Computed values

At the r2SCAN meta-GGA level, KLaCo2O6 (space group C2/c) shows a calculated direct gap Eg^dir of 1.38 eV. According to r2SCAN meta-GGA, Co2MgSn (space group #225) has a ΔEf of 0.04 eV atom⁻¹. At the r²SCAN+rVV10 level, Ac2Na2S5Zn (space group #156) shows a mean atomic volume of 25.6 Å^3/atom. At the r²SCAN+D4 level, defect chalcopyrite Ga2S4Zn shows a ΔEf of -0.90 eV atom⁻¹.